[hybrid DFT (HSE06)] MgZn3SeTe3 (Amm2): lattice constant a = 4.320 Å, lattice constant b = 8.650 Å, lattice constant c = 12.25 Å, density = 4.950 g/cm³, mean distance to the nearest neighbour = 2.610 Å
[DFT-LDA] CH4N2Se (P4/nmm), at 0.5 GPa: computed band gap = 3.51 eV